Simulation summary

formula  case  functional  remark  result
MgAu(100) [Pm-3m]/Nb3Au(100) [Pm-3n] interface  -  r2SCAN+rVV10  -  work of separation W_sep 3.20 J/m^2; d_min (film–substrate) 2.75 Å; work function of the film minus that of the substrate 0.26 eV
AlAs0.5625Sb0.4375–GaAs0.625Sb0.375 heterointerface, coherently strained to (110)-oriented InP  -  HSE06 with spin–orbit coupling  -  electron barrier from the first layer into the second layer -0.499 eV; hole barrier from the first layer into the second layer -0.476 eV; calculated band gap E_g of the first layer 1.565 eV; calculated band gap E_g of the second layer 0.589 eV
R-3c LaAlO3(01-12) on Fm-3m Pt(100)  -  r2SCAN+rVV10  this method missed its lab check  total (electronic + ionic) dielectric constant of the film's bulk phase along the interface normal 25.7; optical permittivity ε_opt of the film material (bulk crystal, along the film normal) 4.44
MgBr2(0001) [P-3m1] on Te(10-10) [P3_121]  -  r2SCAN+rVV10 with HSE06 band edges  -  hole barrier from the film into the substrate -3.30 eV; electron barrier from the substrate into the film 1.75 eV
CoSi2 contact to InAlAs2(110)  -  r2SCAN with HSE06 band edges  this method failed a lab check: a barrier's change between two contacts on one III–V crystal; this method failed a lab check: a barrier's change between two nitrides or other such compounds on Si or Ge  n-type barrier height 0.46 eV; p-type barrier height 0.90 eV
Pm-3m TbHg(110) on P21/c ZnAs2(100)  -  r2SCAN+rVV10  this method failed a lab check: work of separation  work of separation W_sep 1.36 J/m^2
S in place of As at the interface of Pd(001) on GaAs(001)  1.56×10¹⁴ per cm²  r²SCAN  an idealized interface; this method failed its lab check on Si and Ge  Schottky barrier height for electrons, φ_Bn 0.37 eV; valence-band Schottky barrier 0.59 eV
Pd3Sn(111) [Pm-3m]/AlN(11-20) [P6_3mc] interface  -  r2SCAN+rVV10 with HSE06 band edges  this method failed a lab check: a barrier's change between two metals on one substrate  n-type barrier height 3.04 eV; p-type barrier height 2.60 eV